Cr4ZnSiC2 (#187)
functional: SevenNet-l3i5 (machine-learned potential)
incompressibility: 183 GPa

Sr3HfMn2O9 (#99)
functional: PET-OMat-S (machine-learned potential)
incompressibility: 135 GPa